## AgCd2GaSe4 (space group No. 121)
r2SCAN+rVV10 results
cell volume per atom: 26.4 Å³ per atom

## CrTiMoO6 (space group No. 102), calculated at 300 K
r2SCAN+U results
median mean free path of heat carriers: 21 nm
κ-weighted median phonon speed: 4.2 km s⁻¹
median lifetime of heat-carrying phonons: 3.6 ps